A Ga atom (bonded to 4 O; 3.42 Å from the defect) at an O vacancy (charge +2; the missing O was bonded to 1 In and 3 Zn; nearest metals Zn at 2.0 Å, Zn at 2.5 Å, In at 2.5 Å, Zn at 2.9 Å and Zn at 3.2 Å) in low-density amorphous InGaZnO₄ (4.75 g/cm³) was studied in LAK on r²SCAN geometries (remark: such values missed their lab check; a learned potential made the glass; the sign means little, as η is near 1), where its quadrupole interaction constant C_Q of the ⁷¹Ga nucleus equals -18.7 MHz.
A Ga atom (bonded to 4 O; 3.56 Å from the defect) at interstitial H (charge +1; as a hydroxyl; nearest metals Ga at 2.4 Å, Ga at 2.5 Å, Ga at 2.6 Å, Ga at 2.8 Å and Ga at 3.1 Å) in amorphous InGaO_x (In/Ga = 1/5) was studied in r2SCAN (remark: such values missed their lab check; a learned potential made the glass; includes a lasting rearrangement of the glass), where its quadrupole interaction constant C_Q of the ⁷¹Ga nucleus equals 14.9 MHz and its electric-field-gradient (EFG) asymmetry η equals 0.85.